First-principles data

formula & symmetry & case & theory & calculated band gap [eV] \\
\hline
monoclinic PbCd16Be7O24 & Pm, no. 6 & start: r²SCAN & GW (G0W0 from r2SCAN) & 1.0 \\